First-principles data

When the (11-1) face of vanadium telluride V5Te8 (C2/m) is calculated with DFT-r2SCAN, the vacuum work function is 5.07 eV. When the (001) face of La5Sb4Br (Immm) is calculated with r2SCAN+rVV10, the vacuum work function is 1.86 eV. We ran DFT-r2SCAN on the (110) face of intermetallic UFeZn2 (P2_1/m) and found that its vacuum work function is 4.24 eV. We ran DFT-r2SCAN on the (100) face of intermetallic Y6MgFe2 (Immm) and found that its vacuum work function is 2.94 eV.